Computed values

Crystal & Symmetry & Theory & Remark & top zone-centre optical mode [1/cm] \\
\hline
Cd1 Pt2 Se3 & #164 & PET-OMat-S (machine-learned potential) & without LO-TO splitting & 224 \\